DFT results

Task: estimate the r2SCAN result for Rh5Be6Zn (Immm).
Answer: interband ε2 (3 eV) 14 and interband ε2 (5 eV) 6.2

Q: What does r2SCAN give for Nb2V2GeSi (P4mm, No. 99)?
A: The interband ε2 (0.5 eV) is 114, the interband ε2 (0.75 eV) is 54, the interband ε2 (1 eV) is 32, the interband ε2 (1.25 eV) is 27, the interband ε2 (1.5 eV) is 24 and the interband ε2 (2 eV) is 25.

Task: estimate the r2SCAN result for CaPd3In5 (Cmcm, No. 63).
Answer: interband ε2 (3 eV) 9.4 and interband ε2 (5 eV) 4.7

Q: What does r2SCAN give for Y2Pd5Ga (I4mm, No. 107)?
A: The interband ε2 (0.5 eV) is 70, the interband ε2 (0.75 eV) is 37, the interband ε2 (1 eV) is 31, the interband ε2 (1.25 eV) is 33, the interband ε2 (1.5 eV) is 30 and the interband ε2 (2 eV) is 20.

Task: estimate the r2SCAN result for Pd6GaSn2 (P-62m, No. 189).
Answer: interband ε2 (3 eV) 9.0 and interband ε2 (5 eV) 7.0

Task: estimate the r2SCAN result for Y2Cu7Al (P-4m2, No. 115).
Answer: interband ε2 (3 eV) 7.5 and interband ε2 (5 eV) 6.3

Task: estimate the r2SCAN result for Ca2Pd2P (C2/c).
Answer: interband ε2 (3 eV) 9.8 and interband ε2 (5 eV) 7.2

Task: estimate the r2SCAN result for Ca2Pd3CuGe4 (P-4m2, No. 115).
Answer: interband ε2 (3 eV) 4.1 and interband ε2 (5 eV) 6.8